Calculated properties

r²SCAN run on RbZnP (P-6m2) finished: bulk elastic modulus = 40 GPa